Simulation summary

- a Ge vacancy near the interface of SiO2 on Si0.5Ge0.5(001) strained to Si, 9.1 Å into the Si0.5Ge0.5 from interface 2, at a site bonded to 2 Ge + 2 Si: hybrid DFT (HSE06) (remark: one site in one model; one charge is only metastable; this method missed its lab check) thermodynamic charge-state transition energy (+1/0) from the valence band top of Si₀.₅Ge₀.₅ -0.35 eV, (+1/0) charge transition level below the CBM of Si₀.₅Ge₀.₅ 1.09 eV, +1/0 CTL referenced to the VBM of amorphous SiO₂ 4.35 eV, (+1/0) charge transition level below the CBM of amorphous SiO₂ 3.12 eV, thermodynamic charge-state transition energy (-3/-4) from the valence band top of Si₀.₅Ge₀.₅ 1.29 eV, (-3/-4) charge transition level below the CBM of Si₀.₅Ge₀.₅ -0.56 eV